First-principles data

* MgGaGeN3 [Cm], C on N's site: r2SCAN, against HSE06's band edges position of the defect's donor level below E$_{CBM}$ 2.96 eV, acceptor transition level of the dopant relative to the valence-band maximum 1.75 eV, depth of the defect's deepest level from the nearer band edge 1.48 eV
* α-quartz SiO$_{2}$ [P3$_{2}$21], Cu$_{i}$ center: r2SCAN, against HSE06's band edges position of the defect's donor level below E$_{CBM}$ 1.72 eV, energy of the defect's acceptor level (E$_{VBM}$ = 0) 6.06 eV, depth of the defect's deepest level from the nearer band edge 1.72 eV
* KTaSi$_{2}$O$_{7}$ [P4bm], H$_{i}$ center: r2SCAN, against HSE06's band edges position of the defect's donor level below E$_{CBM}$ 1.48 eV, depth of the defect's deepest level from the nearer band edge 1.48 eV, E$_{f}$(H_i⁺) at the VBM referenced to H$_{2}$(g) -2.73 eV
* magnesium niobium oxide (MgNb$_{2}$O$_{4}$) [Pnnm], H$_{i}$ center: r2SCAN, against HSE06's band edges position of the defect's donor level below E$_{CBM}$ 0.73 eV, energy of the defect's acceptor level (E$_{VBM}$ = 0) 1.59 eV, depth of the defect's deepest level from the nearer band edge 0.73 eV, formation energy of interstitial H⁺ with the Fermi level at the valence band maximum 1.53 eV